Simulation summary

Formula	Functional	Remark	E_ads (vs. isolated atom, negative = bound) [eV]
individual Ir atom on the (100) surface of Mo	r2SCAN+rVV10	this method missed its lab check on metal adatoms; the slab's magnetism may be an artefact	-7.807
Co/Ru(2 ML)/Ir(111) (single adatom, pseudomorphic film)	RPBE	the same calculation in r2SCAN+rVV10 missed its lab check on metal adatoms; the added element's arrangement is assumed	-3.561
single Au adatom on monolayer MoTe₂	PBEsol	the same calculation in r2SCAN+rVV10 missed its lab check on metal adatoms	-1.488
H on 1L 1T-HfSe₂ (one adsorbed atom)	HSE06+D3(BJ)//r2SCAN+rVV10	not checked against measurements; the program warned about an electronic state; may depend on the cell and k-mesh	-0.995
individual Pt atom on the (100) surface of Nb	RPBE	the same calculation in r2SCAN+rVV10 missed its lab check on metal adatoms	-6.583
single Al adatom on monolayer h-BN under 1.5% of biaxial tension	HSE06+D3(BJ)//r2SCAN+rVV10	the same calculation in r2SCAN+rVV10 missed its lab check on metal adatoms	-0.425
individual Zn atom on the (100) surface of Rh	PBEsol	the same calculation in r2SCAN+rVV10 missed its lab check on metal adatoms	-2.574
a single B adatom on bare MgO(100)	rev-vdW-DF2	not checked against measurements	-2.513
a single Au adatom on Al(111) under 3% of biaxial tension	PBEsol	the same calculation in r2SCAN+rVV10 missed its lab check on metal adatoms	-3.930
a single Co adatom on Ta(110) with Ni in a quarter of its top layer	PBEsol	the same calculation in r2SCAN+rVV10 missed its lab check on metal adatoms; the adatom is metastable, as it's lower once it enters or rearranges the surface; the adatom is partly embedded, or the surface buckles under it; functionals disagree on its spin; the added element's arrangement is assumed	-5.420
S on 1L 1T-ZrS₂ (one adsorbed atom)	HSE06+D3(BJ)//r2SCAN+rVV10	not checked against measurements	-2.482
single Cl adatom on monolayer MoSe₂	r2SCAN+rVV10	not checked against measurements	-1.012
individual Zn atom on the (110) surface of Cu	r2SCAN+rVV10	this method missed its lab check on metal adatoms	-1.939
a single Ti adatom on Au(111)	r2SCAN+rVV10	this method missed its lab check on metal adatoms; the adatom is metastable, as it's lower once it enters or rearranges the surface	-3.605
individual Os atom on the (111) surface of Pd	RPBE	the same calculation in r2SCAN+rVV10 missed its lab check on metal adatoms; functionals disagree on its spin; the slab's magnetism may be an artefact	-4.026
single zirconium adatom on a bare InP(110) surface	PBEsol	the same calculation in r2SCAN+rVV10 missed its lab check on metal adatoms; the adatom is metastable, as it's lower once it enters or rearranges the surface; it lies within the top layers, so is no ordinary adatom	-5.535